DFT results

GeC3Si6 [Cm], -1% biaxial strain in the (001) plane by GFN1-xTB (tight binding) => density of states within about 0.2 eV of the Fermi level 0.060 states/eV per atom, energy relative to the unstrained cell 2.327 meV/atom, mean in-plane stress, positive in tension -2.395 GPa
cubic tin telluride [Fm3̄m], on the lattice of GeTe by PBEsol (remark: doubtful) => density of states within about 0.2 eV of the Fermi level 0.099 states/eV per atom
monoclinic Ag2 In1 [Cm] by LAK => density of states within about 0.2 eV of the Fermi level 0.224 states/eV per atom
monoclinic ordered PtGe₀.₅Si₀.₅ [P2₁] by PBE => density of states within about 0.2 eV of the Fermi level 0.315 states/eV per atom
trigonal Au1 Ga1 Se2 [P3m1], at 3 GPa by LDA => density of states within about 0.2 eV of the Fermi level 0.308 states/eV per atom
Cu2NF [P-4m2], at 15 GPa by PBEsol => density of states within about 0.2 eV of the Fermi level 0.293 states/eV per atom, mean Fermi velocity 3.719 10⁵ m/s
Hf2Nb [P-3m1] by PBEsol => density of states within about 0.2 eV of the Fermi level 0.997 states/eV per atom
monoclinic Ag2 Cu3 Pd1 Sn2 [Pm], +3% shear strain between [010] and [001] by PBE => density of states within about 0.2 eV of the Fermi level 0.303 states/eV per atom, energy relative to the unstrained cell 1.409 meV/atom, shear stress 0.915 GPa
dyscrasite (Ag₃Sb) [Pmm2], -1% uniaxial strain along [001] by optB88-vdW => density of states within about 0.2 eV of the Fermi level 0.311 states/eV per atom, mean Fermi velocity 9.023 10⁵ m/s, energy relative to the unstrained cell 0.102 meV/atom, uniaxial stress, positive in tension -0.333 GPa
Ti2SiGe [P-6m2] by PBEsol (remark: doubtful) => density of states within about 0.2 eV of the Fermi level 0.485 states/eV per atom
gallium-I by LAK => density of states within about 0.2 eV of the Fermi level 0.182 states/eV per atom, mean Fermi velocity 8.420 10⁵ m/s
trigonal ordered W₀.₅Mo₀.₅N [P3̄m1], +2.4% biaxial strain in the (10-10) plane by WC => density of states within about 0.2 eV of the Fermi level 0.487 states/eV per atom, mean Fermi velocity 6.854 10⁵ m/s, energy relative to the unstrained cell 28.10 meV/atom, mean in-plane stress, positive in tension 17.77 GPa
monoclinic O2 Pb3 S2 Ti3 [C2] by PBE => density of states within about 0.2 eV of the Fermi level 0.565 states/eV per atom, spin polarisation near the Fermi level 0.71 %, largest spin moment on one atom 0.588 μB
orthorhombic Fe1 Ni1 Pt2 [Pmmm], +2.4% uniaxial strain along [001] by PBE => density of states within about 0.2 eV of the Fermi level 1.012 states/eV per atom, mean Fermi velocity 3.183 10⁵ m/s, spin polarisation near the Fermi level -43.80 %, largest spin moment on one atom 3.076 μB
Pd3Cu3Sn2 [R-3m], at 4 GPa by LAK => density of states within about 0.2 eV of the Fermi level 0.272 states/eV per atom
rock-salt niobium carbide by PBEsol => density of states within about 0.2 eV of the Fermi level 0.360 states/eV per atom, mean Fermi velocity 8.203 10⁵ m/s
Cu2MnPbTe4 [I-42m], at 4 GPa by PBE => density of states within about 0.2 eV of the Fermi level 0.362 states/eV per atom, spin polarisation near the Fermi level 39.94 %, largest spin moment on one atom 3.482 μB
tetragonal Mo1 O6 Sr2 Ti1 [P4/mmm] by PBE => density of states within about 0.2 eV of the Fermi level 0.264 states/eV per atom
rock-salt HfN [Fm-3m], -2.4% biaxial strain in the (001) plane by WC => density of states within about 0.2 eV of the Fermi level 0.287 states/eV per atom, mean Fermi velocity 11.24 10⁵ m/s
hexagonal ordered Pd₂Ge₀.₅Si₀.₅ [P6̄m2], at 6 GPa by revPBE => density of states within about 0.2 eV of the Fermi level 0.437 states/eV per atom
GeSi3C3Sn [P3m1], +1.6% uniaxial strain along [11-20], other dimensions held by PBE => density of states within about 0.2 eV of the Fermi level 0.122 states/eV per atom, energy relative to the unstrained cell 2.500 meV/atom, uniaxial stress, positive in tension 3.637 GPa
monoclinic Ge1 Pd3 Sn1 Zn3 [Pm], +2.4% biaxial strain in the (001) plane by PBEsol => density of states within about 0.2 eV of the Fermi level 0.315 states/eV per atom, energy relative to the unstrained cell 6.689 meV/atom, mean in-plane stress, positive in tension 2.959 GPa
rhombohedral C1 Hf1 Si1 W1 [R3m] by PBE (remark: doubtful) => density of states within about 0.2 eV of the Fermi level 0.336 states/eV per atom
tistarite (titanium(III) oxide) by optB88-vdW (remark: doubtful) => density of states within about 0.2 eV of the Fermi level 0.397 states/eV per atom
orthorhombic Al1 As2 Bi2 Ga1 In2 [Pmm2], on the lattice of AlIn2GaAs2Sb2 by PBEsol+D3(BJ) (remark: doubtful) => density of states within about 0.2 eV of the Fermi level 0.027 states/eV per atom
tetragonal Ag1 Zr2 [I4/mmm] by PBEsol => density of states within about 0.2 eV of the Fermi level 0.639 states/eV per atom, mean Fermi velocity 4.195 10⁵ m/s
cubic Laves phase LuAl₂ [Fd3̄m], on the lattice of ScAl2 by PBEsol => density of states within about 0.2 eV of the Fermi level 0.583 states/eV per atom
orthorhombic Al4 Co1 Ni1 Pt2 [Amm2], +3% biaxial strain in the (001) plane by PBE => density of states within about 0.2 eV of the Fermi level 0.543 states/eV per atom
rhombohedral Ge1 Sb2 Se4 [R3̄m], -1.5% biaxial strain in the (0001) plane by PBE (remark: doubtful) => density of states within about 0.2 eV of the Fermi level 0.366 states/eV per atom
hexagonal zirconium nitride [P6₃/mmc], on the lattice of TaN by r2SCAN+rVV10 => density of states within about 0.2 eV of the Fermi level 0.435 states/eV per atom, mean Fermi velocity 5.623 10⁵ m/s
tetragonal Bi1 Li2 O6 V1 [P4/m], on the lattice of Li2BiNbO6 by LDA (remark: doubtful) => density of states within about 0.2 eV of the Fermi level 0.176 states/eV per atom
tetragonal silver cobalt oxide [P4/mmm], at 8 GPa by SCAN (remark: not the ground state) => density of states within about 0.2 eV of the Fermi level 0.361 states/eV per atom, mean Fermi velocity 5.609 10⁵ m/s, spin polarisation near the Fermi level -21.29 %, largest spin moment on one atom 2.661 μB